Calculated properties

Compound, Space group, Case, experiment, Theory, Remark, Result
freestanding (112)-oriented tetragonal Hf₀.₅Zr₀.₅O₂ (P42/nmc) thin film with a thickness of 8 cation layers, -, "1 O replaced (2 F for each) per 37 Å² surface cell per side, layer-by-layer Hf/Zr ordering, indices of the 3.6 × 3.6 × 5.2 Å bulk cell", -, HSE06 on r2SCAN+rVV10 geometries, not checked against measurements; it may have no barrier to the lower form; only metastable, "specific surface energy (mean of both faces, relative to the crystal and free HF and H2O at 0 K) 0.20 J/m²; ΔE vs. bulk m-phase (P21/c) and free HF and H₂O at 0 K 182.4 meV per cation; abs(E_vac(top face) − E_vac(bottom face)) 0.24 eV"
"slab model of the orthorhombic Pbcn HfO₂ (100) surface (free-standing, 6 cation layers)", -, "hkl in the 4.9 × 5.7 × 5.2 Å cell setting, NH-for-O substitution at 1 per 30 Å² on each face", -, one-shot HSE06 on r2SCAN+rVV10 orbitals and geometries, not checked against measurements; it may have no barrier to the lower form; only metastable, "specific surface energy (mean of both faces, relative to the crystal and free NH3 and H2O at 0 K) 2.65 J/m²; ΔE vs. bulk m-phase (P21/c) and free NH₃ and H₂O at 0 K 882.8 meV per cation; energy of reaction of the bare film with NH₃ to release H₂O, per O replaced by NH (exothermic if negative) 1.292 eV"
W, Im-3m, "(12 5 5) surface, unreconstructed, vicinal to (211)", -, LDA on rescaled PBEsol geometries, not checked against measurements, specific surface energy 4.01 J/m²
Co, "P6₃/mmc, hexagonal", "(101̄2) slab, miscut from (101̄1), no reconstruction, short first interlayer spacing on the terrace, lowest-energy step-edge termination (PBEsol), minimum coordination number 7 at Co", Co (phase not stated): mean surface energy 1.95 J/m² (at melting point), RPBE on rescaled PBEsol geometries, not checked against measurements, specific surface energy 2.24 J/m²
2-cation-layer rutile (P42/mnm) SnO₂(101) slab in vacuum, -, pristine surface, -, PBEsol on r2SCAN+rVV10 geometries, not checked against measurements, specific surface energy (mean of both faces) 1.45 J/m²; energy relative to bulk rutile (P42/mnm) 1225.8 meV per cation; abs(E_vac(top face) − E_vac(bottom face)) 0.00 eV
a free-standing (010) film of 10 cation layers cut from β (C2/m) Ga2O3, -, "indexed on a 12.2 × 3.0 × 5.8 Å cell, with 2 × (O replaced by 2 Cl) on each face per 69 Å² cell", -, r2SCAN+rVV10, not checked against measurements, "specific surface energy (mean of both faces, relative to the crystal and free HCl and H2O at 0 K) 0.81 J/m²; energy relative to the bulk β (C2/m) phase and free HCl and H2O at 0 K 174.5 meV per cation; oxygen-to-chlorine substitution energy of the bare film per O replaced by 2 Cl (reactant HCl, byproduct H₂O, negative if favorable) -2.098 eV; abs(E_vac(top face) − E_vac(bottom face)) 0.00 eV"
isolated slab with 8 metal-atom layers built from bulk P21/c ZrO₂ in the (101) orientation, -, H₂O coverage of 3 per 42 Å² on each side, -, LDA on r2SCAN+rVV10 geometries, the same calculation in r2SCAN+rVV10 missed its lab check, "specific surface energy (mean of both faces, relative to the crystal and free H2O at 0 K) -0.21 J/m²; mean H₂O uptake energy per molecule, relative to the adsorbate-free film (negative if downhill) -1.789 eV"
"Pbcn GeO₂ (001) slab model (α-PbO₂ prototype, 6 cation layers, no substrate)", -, "Miller indices referred to a 4.3 × 5.3 × 4.8 Å cell, 2×1 surface cell, 2 HF adsorbed per 46 Å² cell on each surface", -, LDA on r2SCAN+rVV10 geometries, not checked against measurements, "specific surface energy (mean of both faces, relative to the crystal and free HF at 0 K) 0.28 J/m²; relative energy (bulk P42/mnm rutile plus free HF at 0 K taken as zero) 158.2 meV per cation; bulk transformation energy from rutile (P42/mnm) to the polymorph from which the slab was cut 91.3 meV per cation; mean HF uptake energy per molecule, relative to the adsorbate-free film (negative if downhill) -1.844 eV"